Simulation summary

Co on C's site in 3C-SiC in F-43m (charge +1, Co relaxed off the site, like an interstitial beside a vacancy, no free-carrier scattering, 1e20 defects/cm³) was studied in r²SCAN + T-matrix and Boltzmann transport (remark: this method missed its lab check on dopants that give free carriers; the defect's scattering is probably a little low), where its mean defect-induced phonon scattering rate at 2 THz equals 2.2 ns⁻¹, its mean defect-induced phonon scattering rate at 3 THz equals 350 ns⁻¹, its mean defect-induced phonon scattering rate at 4 THz equals 27 ns⁻¹, its mean defect-induced phonon scattering rate at 6 THz equals 250 ns⁻¹, its mean defect-induced phonon scattering rate at 8 THz equals 160 ns⁻¹ and its mean defect-induced phonon scattering rate at 12 THz equals 140 ns⁻¹.